1. α-cristobalite SiO2(101) with a single-silanol density of 4.9 nm⁻², reaction O-H* + BCl3 + MeNH2 → O-BCl2* + MeNH2·HCl (first ligand exchange), in-plane supercell area of 1.63 nm²: rev-vdW-DF2//r2SCAN+rVV10 (remark: r2SCAN+rVV10 missed its lab check on barriers; a barrierless path may exist; a higher saddle may lie on the way; the saddle covers only a later part of the step) activation barrier from the start of the path 0.20 eV, saddle-point energy relative to the reactant asymptote -2.33 eV, effective barrier with desorption included (largest climb from any state to a later one along the reaction path) 1.39 eV